DFT results

compound  case  functional  remark  closest Ru···O contact, Ru of the molecule to O of an inhibitor [angstrom]  height of the precursor Ru atom above the topmost heavy atom of the undisturbed layer [angstrom]  Bader charge of the adsorbate [e]
amorphous Si3N4 with 4.3 NH2 and 4.3 NH per nm²  RuO4 adsorbed on a full inhibitor layer of methanesulfonic acid (bound by MeSO3H + NH2* → CH3SO3* + NH3; 3.4 per nm²), 1.16 nm² cell  r²SCAN+rVV10  one patch of a glass that a learned potential made; the slab has a lower form  2.82  0.4  -0.05